DFT results

According to r2SCAN-L, Hf2SiGe (space group P4/mmm, no. 123) has a DOS within ~0.4 eV of E_F of 0.249 states/eV per atom and a mixing energy relative to HfSi and HfGe in the Fm-3m structure of 1.865 meV/atom.
According to HSE, a Te-on-Se substitution (TeSe) (site 6 of 6) in Mo2TiSe6 (space group P3m1, no. 156) (1 out of 24) (remark: doubtful: the average over energy may be far from the value at the Fermi level itself, and can even change the other way) has a DOS within ~0.4 eV of E_F of 0.108 states/eV per atom.